DFT results

We ran BLYP on Mg3Sc2Au2Zn (P-4m2) (remark: doubtful: it includes the strain energy of another functional's geometry) and found that its formation energy is -0.53 eV per atom.

When TiPdNiSn (F-43m) is calculated with r²SCAN+rVV10, the formation energy is -0.51 eV per atom.

We ran DFT (LDA) on ordered IrGa0.5Al0.5 (P4/mmm) and found that its formation energy is -0.65 eV per atom.

We ran DFT-r2SCAN on TaNbCN (Pmm2) and found that its formation energy is -0.83 eV per atom.